DFT results

According to AFQMC on cohesion (with the RPA's size correction), PbFCl-type strontium fluorobromide has a cohesive energy from auxiliary-field quantum Monte Carlo of 4.72 eV per atom and a correlation share of E_coh of 24 %.

According to AFQMC on cohesion (with the RPA's size correction), perovskite CsCaH3 [Pm-3m] has a cohesive energy from auxiliary-field quantum Monte Carlo of 2.45 eV per atom and a correlation share of E_coh of 27 %.

At the AFQMC on cohesion (with the RPA's size correction) level, CsAsTeO6 [#149] shows a cohesive energy from auxiliary-field quantum Monte Carlo of 3.94 eV per atom and a correlation share of E_coh of 60 %.

At the AFQMC on cohesion (with the RPA's size correction) level, α-hexacelsian (barium aluminosilicate) shows a cohesive energy from auxiliary-field quantum Monte Carlo of 6.43 eV per atom and a correlation share of E_coh of 28 %.

At the AFQMC on cohesion (with the RPA's size correction) level, T2-Al2MgC2 shows a cohesive energy from auxiliary-field quantum Monte Carlo of 4.96 eV per atom and a correlation share of E_coh of 34 %.